First-principles data

CaRuO4 in I41/amd, -3% biaxial strain in the (001) plane by vdW-DF2 → calculated bandgap energy 0.56 eV